{"formula": "Ta2Te3", "case": "S substituting for Te (site 2 of 3) in a sheet, 1 in 18", "xc": "r2SCAN+SOC", "remark": "doubtful", "work function φ [eV]": 4.84}